Calculated properties

ZrTeS4 (Pmn2_1), substitutional bromine impurity at the sulfur site (BrS) (site 1 of 4), 1 in 16
functional: HSE06+D3(BJ)
remark: doubtful: it includes the strain energy of another functional's geometry
substitution energy: 0.55 eV

WRh3 (P6_3/mmc)
functional: rMS-RPBEl
density of states within about 0.4 eV of the Fermi level: 0.688 states/eV per atom

ZnAlAsS(11-20) surface (R3m), 3.9 Å film
functional: DFT-LDA
electron affinity: 3.23 eV

Ag3Cu4 (I4/mmm)
functional: r²SCAN
density of states within about 0.2 eV of the Fermi level: 0.287 states/eV per atom